HSE06 ΔSCF on r2SCAN+rVV10 geometries run on bare monoclinic HfO2(-111), surface Hf atom (bonded to 6 O, and to Cl of the adsorbate; 1.0 Å below the adsorbate-free surface's top heavy atom; one of 2 alike) beside intact adsorbed MoO2Cl2, coverage 0.76 per nm² (remark: its lab check passed, but had no case like this; its calibration, in a metal, may not carry over; less sure for a transition metal in a compound) finished: Hf 4f7/2 binding energy (referenced to the vacuum level of the adsorbate-free surface, calibrated to one measured line) = 21.69 eV
r2SCAN run on amorphous In-Zn oxide (In:Zn = 1:1), O atom (bonded to 2 In and 2 Zn; 3.19 Å from the defect) at interstitial H (charge +1; as a hydroxyl; nearest metals In at 2.3 Å, Zn at 2.5 Å, In at 2.6 Å, In at 2.6 Å and In at 2.9 Å) (remark: not checked against measurements; a learned potential made the glass; without the cell's charged background, about 0.2 eV higher per unit of positive charge; with the core hole its sign may differ) finished: O 1s binding energy shift in the initial-state approximation, relative to the O mean in the pristine film = 0.40 eV, initial-state contribution to the O 1s binding energy shift, referenced to the same atom with no defect present = 0.12 eV
r2SCAN run on amorphous phase of In-Ga-Zn-O with 3:1:2 cation stoichiometry, O atom (bonded to 4 In; 3.24 Å from the defect) at interstitial H (charge +1; as a hydroxyl; nearest metals In at 2.6 Å, In at 2.6 Å, In at 2.7 Å, In at 3.1 Å and In at 3.3 Å) (remark: not checked against measurements; a learned potential made the glass; without the cell's charged background, about 0.2 eV higher per unit of positive charge; with the core hole its sign may differ) finished: O 1s binding energy shift in the initial-state approximation, relative to the O mean in the pristine film = 0.06 eV, initial-state contribution to the O 1s binding energy shift, referenced to the same atom with no defect present = 0.14 eV
ωB97X-D3(BJ) run on product complex for the gas-phase ligand-exchange reaction InF₃ + AlH(CH₃)₂ → InHF₂ + Al(CH₃)₂F, multiplicity = 1 finished: d(In–F) for the bond broken by the reaction = 2.12 angstrom, bond order (Mayer) of the In–F bond broken on going from reactants to products = 0.34, d(Al–H) for the bond broken by the reaction = 4.21 angstrom, bond order (Mayer) of the Al–H bond broken on going from reactants to products = 0.00, distance between the In and H atoms that become bonded in the reaction = 1.68 angstrom, MBO(In–H) for the bond formed during the reaction = 0.97
RPBE run on ruthenium metal (Ru) in P6₃/mmc, impurity-diffusion jump of one cobalt atom into a neighboring ruthenium vacancy, 2.7 Å hop along (1, 1, 0) in fractional coordinates (remark: not checked against measurements) finished: migration energy Em = 1.47 eV
transition-state theory on rev-vdW-DF2//r2SCAN+rVV10 run on clean Mo(110) surface, reaction acetone → C3H5O* + H* (by C-H scission), 1.12 nm² supercell, gas pressure 10 Pa (remark: this method missed its lab check on sticking probabilities) finished: log kb (base 10, backward reaction, s⁻¹) at 250 °C = 3.6, log10 of the reaction probability at 250 °C = 0.0
B2GP-PLYP-D3(BJ)//ωB97X-D3(BJ) run on gaseous Mo(MeCp)(CO), name: carbonyl(methylcyclopentadienyl)molybdenum (remark: not checked against measurements; a ground state's spin is unsure; spin-contaminated) finished: EA_vert = 0.63 eV
HISS run on oxygen vacancy (V_O) in amorphous gallium zinc oxide with Ga:Zn = 2:1, S2 (168-atom structural model) (remark: a learned potential made the glass; not checked against measurements) finished: effective long-range hopping barrier with the deepest site as energy zero, charge +2 = 2.08 eV
B2GP-PLYP-D3(BJ)//ωB97X-D3(BJ) run on gas-phase ion-pair formation e⁻ + AlMe2(CF3) → AlMe(CF3)⁺ (rearranged) + CH3⁻ + e⁻ (remark: not checked against measurements) finished: minimum energy thermochemically required for the reaction at 0 K = 9.30 eV
HSE06 run on a-In-Ga-Zn-O (In:Ga:Zn = 1:3:6) containing an O_i defect, at a site where it rests at charge 0 as a peroxide ion, with O bonded to Ga at 1.93 Å, Ga at 1.95 Å, and O bonded to Zn at 1.97 Å, Zn at 2.05 Å, Fermi level at the conduction band minimum, against ½O2 (remark: a learned potential made the glass; not checked against measurements, and a related check on crystals missed; a single hole may be bound too weakly; one site in one model; includes a lasting rearrangement of the glass) finished: defect formation energy, q = -1 = -0.13 eV
transition-state theory on r2SCAN+rVV10 run on silicon-rich amorphous SiN:H network in which H makes up 13% of the atoms (Si₅₂N₅₆H₁₆ cell), reaction Si-H + HF → Si-F + H2 of one molecule with one Si-H bond, for a single site chosen for its low-energy product, bond length 1.49 Å, the Si under attack bound to 1 H and 3 N and the departing H to 1 Si (remark: not checked against measurements; the glass is a bond-switching model; no tunnelling or back reaction) finished: log10(A/s⁻¹) at 25 °C (ZPE term included in A) = 14.2, lg k at 400 °C (rate constant k in s⁻¹, reactant molecule already beside the bond) = 4.3, log10 per-bond rate (s⁻¹, equilibrated with 1 bar of gas, 400 °C) = -1.6, log10(A/s⁻¹) at 400 °C (ZPE term included in A) = 13.6, lg k at 900 °C (rate constant k in s⁻¹, reactant molecule already beside the bond) = 8.2, log10 per-bond rate (s⁻¹, equilibrated with 1 bar of gas, 900 °C) = 1.7
scalar-relativistic r2SCAN run on pair of neutral Mn and Ta atoms in vacuum, most stable electronic state found finished: energy of the next electron configuration found above the lowest at 1.4 Å separation = 0.94 eV, energy of the next electron configuration found above the lowest at 1.8 Å separation = 0.77 eV, energy of the next electron configuration found above the lowest at 2 Å separation = 0.27 eV